{"formula": "α-Ga2O3:Sb (R-3c) with Sb_Ga on 6.25% of Ga sites, 2.6×10²¹ cm⁻³", "case": "non-SOC calculation, ordered array of neutral impurities, host at its undoped r2SCAN lattice constants", "xc": "LAK on r2SCAN geometries", "remark": "not checked against measurements", "average energy of the Sb p-derived conduction-band level, referenced to the valence band maximum [eV]": 6.88, "bottom of the Sb p level in the conduction band (above the valence band edge) [eV]": 6.40, "top of the Sb-p-derived conduction-band states above the valence band maximum [eV]": 7.16, "fractional occupation of the Sb p level in the CB [%]": 0.0, "share on Sb of the Sb p level in the conduction band [%]": 39}